Simulation summary

When La5Sb4P (I4/mmm) is calculated with r2SCAN+rVV10, the shear modulus G is 35.3 GPa, the Young modulus is 88.4 GPa, the transverse contraction ratio is 0.25, the theoretical density is 6.02 g/cm³, the B is 59.7 GPa and the universal anisotropic index is 1.3. When tetragonal La<sub>3</sub>SbN (P4/mbm) is calculated with r2SCAN+rVV10, the shear modulus G is 38.2 GPa, the Young modulus is 99.0 GPa, the transverse contraction ratio is 0.29, the theoretical density is 7.09 g/cm³, the B is 80.4 GPa and the universal anisotropic index is 0.05. We ran r²SCAN on triclinic Cu<sub>3</sub>(AsO<sub>4</sub>)<sub>2</sub> (copper(II) arsenate) (P-1) and found that its shear modulus G is 38.8 GPa, its Young modulus is 97.7 GPa, its transverse contraction ratio is 0.26, its theoretical density is 5.04 g/cm³, its B is 49.0 GPa and its universal anisotropic index is 3.4. When Cu3(AsO4)2 (monoclinic, P21/c) is measured, the density is 5.16 g/cm³. We ran r²SCAN on Sc3Pd2CuIn3 (P-62m) and found that its shear modulus G is 47.9 GPa, its Young modulus is 125 GPa, its transverse contraction ratio is 0.30, its theoretical density is 7.38 g/cm³, its B is 102 GPa and its universal anisotropic index is 0.38. When tetragonal Sn<sub>2</sub>Ag<sub>2</sub>Ba (I4/mmm) is calculated with r²SCAN, the shear modulus G is 16.4 GPa, the Young modulus is 44.5 GPa, the transverse contraction ratio is 0.36, the theoretical density is 7.20 g/cm³, the B is 51.1 GPa and the universal anisotropic index is 0.62. Measurements on it find a density of 7.47 g/cm³ (ThCr2Si2 type, X-ray density, X-ray diffraction). When hexagonal GaTa<sub>2</sub>N (P6<sub>3</sub>/mmc) is calculated with r²SCAN, the shear modulus G is 110 GPa, the Young modulus is 286 GPa, the transverse contraction ratio is 0.30, the theoretical density is 13.6 g/cm³, the B is 234 GPa and the universal anisotropic index is 0.60. We ran r²SCAN on tetragonal Pd<sub>2</sub>GdSi<sub>2</sub> (I4/mmm) and found that its shear modulus G is 59.9 GPa, its Young modulus is 157 GPa, its transverse contraction ratio is 0.31, its theoretical density is 8.25 g/cm³, its B is 137 GPa and its universal anisotropic index is 0.30. When hexagonal Bi<sub>2</sub>ZnSr<sub>6</sub> (P-62m) is calculated with r2SCAN+rVV10, the shear modulus G is 16.0 GPa, the Young modulus is 40.0 GPa, the transverse contraction ratio is 0.25, the theoretical density is 4.88 g/cm³, the B is 26.3 GPa and the universal anisotropic index is 0.36.